Simulation summary

crystal; system; functional; remark; result
2H-WS₂ (space group P63/mmc) with Os replacing 4.17% of the W atoms (7.7×10²⁰ cm⁻³); bulk layered crystal, periodic array of neutral dopants, at the undoped r2SCAN+rVV10 lattice, site symmetry mm2, no spin-orbit coupling; r2SCAN on r2SCAN+rVV10 geometries; not checked against measurements; "energy of the conduction valley at 0.25 of the way from K to H relative to the band edge (undoped host) 0.168 eV; change on doping in the energy of the conduction valley at 0.25 of the way from K to H relative to the band edge 0.033 eV"
2H-WSe₂ (space group P63/mmc) with Mn replacing 4.17% of the W atoms (6.7×10²⁰ cm⁻³); bulk layered crystal, periodic array of neutral dopants, at the undoped r2SCAN+rVV10 lattice, site symmetry mm2, no spin-orbit coupling; r2SCAN on r2SCAN+rVV10 geometries; "not checked against measurements; another form is close in energy, and other methods may prefer it"; "energy of the conduction valley at 0.25 of the way from K to H relative to the band edge (undoped host) 0.255 eV; change on doping in the energy of the conduction valley at 0.25 of the way from K to H relative to the band edge -0.031 eV; depth of the valence valley at K below the valence band edge (undoped host) 0.224 eV"
Sb-substituted 2H-WS₂ (P63/mmc, 6.25% of the S sublattice, 2.3×10²¹ dopants/cm³); bulk layered crystal, periodic array of neutral dopants, at the undoped r2SCAN+rVV10 lattice, no spin-orbit coupling; r2SCAN on r2SCAN+rVV10 geometries; "not checked against measurements; its carriers are neither clearly free nor bound"; energy of the conduction valley at 0.25 of the way from K to H relative to the band edge (undoped host) 0.168 eV
2H-WS2 (P63/mmc) with Cl on 2.08% of the S sites (7.7×10²⁰ cm⁻³); bulk layered crystal, periodic array of neutral dopants, at the undoped r2SCAN+rVV10 lattice, site symmetry 3m, no spin-orbit coupling; LAK on r2SCAN+rVV10 geometries; "not checked against measurements; another form is close in energy, and other methods may prefer it; its carriers are neither clearly free nor bound"; "energy of the conduction valley at 0.25 of the way from K to H relative to the band edge (undoped host) 0.163 eV; change on doping in the energy of the conduction valley at 0.25 of the way from K to H relative to the band edge 0.086 eV"